Simulation summary

compound  space group  case  method  remark  result
WMoS2Se2  P-6m2  -  DFT-PBE  -  hole mass (harmonic mean over directions) 0.755 m_e
MgGe3Zn2O6  P3m1  -  DFT-PBE  -  electron effective mass 0.44 m_e
LaScAl2O6  P-3m1  +1% biaxial strain in the (10-10) plane  PET-OMat-S (machine-learned potential)  -  energy relative to the unstrained cell 1.671 meV/atom; mean in-plane stress, positive in tension 2.192 GPa
W3MoO12  P4  -3% biaxial strain in the (001) plane  DFT-PBE  doubtful  electron effective mass 0.27 m_e